## MoC (P-6m2), Pt migration by the vacancy mechanism, on C's site, paired with a vacancy of C
r²SCAN results
remark: not checked against measurements; the host rearranges differently round the pair and the lone vacancy
solute-vacancy binding energy (positive if they attract): 1.05 eV